Crystal	Space group	Method	Result
Ca₂MnNpO₆	#148	HSE06	calculated band gap 2.03 eV
CeNa₃Se₆Ti₂	#12	r²SCAN	formation energy -1.55 eV per atom
O₉P₂Ti₂	#12	r²SCAN	electron effective mass 5.00 electron masses
CeNbO4Cl	C2/m	r²SCAN	nearest neighbours (Nb–O) 1.82 Å; nearest neighbours (Ce–O) 2.21 Å; nearest neighbours (Ce–Cl) 2.84 Å
CuC₄ONH₇Cl	#12	r2SCAN+rVV10	mean Bader charge (N) -1.08 e; mean Bader charge (H) 0.04 e; mean Bader charge (Cu) 0.75 e; mean Bader charge (C) 0.47 e; mean Bader charge (O) -1.19 e; mean Bader charge (Cl) -0.67 e
TiVC	P3m1	r²SCAN	nearest neighbours (V–C) 2.03 Å; nearest neighbours (Ti–C) 2.11 Å
C₄H₅N₃	#15	r2SCAN+rVV10	mean Bader basin volume (C) 8.4 Å³; mean Bader basin volume (H) 5.0 Å³; mean Bader basin volume (N) 15.3 Å³
CeK₃Se₆Sn₂	#12	r2SCAN+rVV10	field gradient Vzz (Sn) -0.26 ×10²¹ V/m²; field gradient's asymmetry (Sn) 0.04
CeF₈Li₂Lu	#82	r2SCAN+U	field gradient Vzz (Lu) -3.34 ×10²¹ V/m²; field gradient's asymmetry (Lu) 0.00; quadrupole coupling size (Lu) 282 MHz; highest NQR line (Lu) 60.5 MHz
6H-perovskite Ba₃O₉Os₂Zn	-	r2SCAN shifted to the HSE06 gap	refractive index at long wavelengths 2.35; electronic permittivity 5.53; refractive index at 589 nm 2.57; birefringence at long wavelengths 0.354; birefringence at 589 nm 0.593; onset of direct absorption at 1 per μm 2.57 eV
HfLa₃	#139	r²SCAN	interband ε2 (0.5 eV) 127; interband ε2 (0.75 eV) 93; interband ε2 (1 eV) 65; interband ε2 (1.25 eV) 45; interband ε2 (1.5 eV) 34; interband ε2 (2 eV) 25
Rb2AmCl5	Pnma	r2SCAN+rVV10	magnetic moment 0.75 μB per atom